| crystal | case | functional | remark | static relative permittivity ε_r normal to c at constant strain | clamped static relative permittivity along the c axis |
|---|---|---|---|---|---|
| wurtzite-type AlN with calcium substituted on 16.7% and zirconium on 16.7% of the cation sites | (0001) film, +1% biaxial strain, one Al32Ca8Zr8N48 SQS | LDA | not checked against measurements | 10.77 | 14.22 |
| wurtzite-type GaN with lithium substituted on 2.08% and titanium on 4.17% of the cation sites | zero stress, one Ga45Ti2LiN48 special quasirandom structure (SQS) | LDA | not checked against measurements | 10.18 | 11.43 |
| wurtzite-type AlN with calcium substituted on 4.17% and vanadium on 2.08% of the cation sites | zero stress, one Al45Ca2VN48 special quasirandom structure (SQS) | r²SCAN | - | 8.39 | 10.02 |
| wurtzite ZnO with Li on 25% of the cation sites and Sc on 25% of the cation sites | stress-free, one quasi-random Zn24Li12Sc12O48 cell | r²SCAN | not checked against measurements | 8.97 | 15.95 |
| wurtzite AlN with Mg on 25% of the cation sites and Ta on 12.5% of the cation sites | stress-free, one quasi-random Al30Mg12Ta6N48 cell | r²SCAN | - | 8.89 | 11.18 |
| wurtzite AlN with Y on 8.33% of the cation sites | (0001) film at +3% biaxial strain, one quasi-random Al44Y4N48 cell | r2SCAN+rVV10 | not checked against measurements | 9.06 | 11.05 |
| wurtzite GaN with B on 4.17% of the cation sites | (0001) film at +2% biaxial strain, one quasi-random Ga46B2N48 cell | r²SCAN | not checked against measurements | 10.49 | 10.92 |
| Yb-doped wurtzite GaN with Yb on 8.33% of cation sites | zero stress, one Ga44Yb4N48 special quasirandom structure (SQS) | HSE | not checked against measurements | 9.58 | 10.97 |
| wurtzite AlN with silicon substituted on 6.25% of cation sites and a compensating cation-vacancy concentration of 2.08% of cation sites | (0001) film, +2% biaxial strain, one Al44Si3N48 SQS | GGA-PBEsol | not checked against measurements | 8.81 | 10.51 |
| wurtzite-type GaN with magnesium substituted on 33.3% and tantalum on 16.7% of the cation sites | zero stress, one Ga24Mg16Ta8N48 special quasirandom structure (SQS) | r²SCAN | not checked against measurements | 10.49 | 12.47 |
| wurtzite GaN with Ca on 8.33% of the cation sites and Hf on 8.33% of the cation sites | (0001) film at +2% biaxial strain, one quasi-random Ga40Ca4Hf4N48 cell | r2SCAN+rVV10 | not checked against measurements | 10.93 | 12.78 |
| Lu-doped wurtzite GaN with Lu on 8.33% of cation sites | (0001) film, -3% biaxial strain, one Ga44Lu4N48 SQS | GGA-PBEsol | not checked against measurements | 9.76 | 11.17 |
| wurtzite-type GaN with zinc substituted on 8.33% and silicon on 8.33% of the cation sites | zero stress, one Ga40Zn4Si4N48 special quasirandom structure (SQS) | LDA | not checked against measurements | 9.99 | 11.09 |
| wurtzite-type AlN with zinc substituted on 16.7% and titanium on 16.7% of the cation sites | zero stress, one Al32Zn8Ti8N48 special quasirandom structure (SQS) | GGA-PBEsol | - | 10.58 | 13.28 |
| Y-doped wurtzite GaN with Y on 33.3% of cation sites | (0001) film, -2% biaxial strain, one Ga32Y16N48 SQS | r²SCAN | not checked against measurements | 11.47 | 13.74 |
| wurtzite AlN with zirconium substituted on 6.25% of cation sites and a compensating cation-vacancy concentration of 2.08% of cation sites | (0001) film, +1% biaxial strain, one Al44Zr3N48 SQS | r2SCAN+rVV10 | not checked against measurements | 8.51 | 11.83 |